At the DFT-r2SCAN level, the Rh4CoNi4(110) surface in I4/mmm (film thickness 10.8 Å) (remark: doubtful) shows an electron work function of 4.94 eV.
At the DFT-HSE06 level, Ca2Au2AsSb in P3m1 (remark: doubtful: it includes the strain energy of another functional's geometry) shows an enthalpy of formation of -0.89 eV/atom.
At the DFT (LDA) level, BaCa2MgSi2O8 in P-3 (remark: doubtful: it includes the strain energy of another functional's geometry) shows an enthalpy of formation of -3.54 eV/atom.
According to DFT-r2SCAN, Pd5Cu3 in Cmmm has a near-Fermi-level density of states (DOS, window half-width ≈ 0.4 eV) of 0.840 states/eV per atom.
According to rSCAN, Au4AgIn in C2/m has a near-Fermi-level density of states (DOS, window half-width ≈ 0.4 eV) of 0.282 states/eV per atom.
At the DFT-HSE06 level, the KMnSbI6(11-20) surface in P312 (film thickness 11.3 Å) shows a calculated bandgap energy of 2.87 eV.
According to EAM (force field), TaW2Mo in F-43m has a G_Hill of 120.7 GPa, an aggregate Young's modulus Y (VRH) of 313.9 GPa, a C11 of 411.8 GPa, a C12 of 187.3 GPa, a C44 of 126.7 GPa and a Poisson's ratio (Voigt–Reuss–Hill average) of 0.300.
According to DFT-HSE06, Sr5Au4Ge in P4/mmm (remark: doubtful: it includes the strain energy of another functional's geometry) has an enthalpy of formation of -0.61 eV/atom.
According to PBEsol+D3(BJ), the Li2CaBr4(110) surface in C2/m (film thickness 8.1 Å) has an ionization potential of 6.78 eV.
At the BEEF-vdW level, neutral Cu on the Pd site in V3PdCu in I4mm (25-atom supercell) shows a near-Fermi-level density of states (DOS, window half-width ≈ 0.4 eV) of 0.926 states/eV per atom.
At the DFT-PBEsol level, Ga-site Ge in GaAl3Sb4 in P3m1 (substituted fraction x = 1/4) shows a substitution energy of 0.89 eV.
According to rVV10, a sheet of PdN2O6 in P21/c (2 layers) has an electron affinity χ of 5.69 eV.